With HSE12s, we obtain for Mo₂Ta₂CN (space group Imm2, orthorhombic) a computed band gap of 0.00 eV.
Calculations on PtCo₂Si₂ (platinum cobalt silicide) (space group P4/mbm, tetragonal) with LDA (VWN) yield a density of states within about 0.2 eV of the Fermi level of 0.588 states/eV per atom.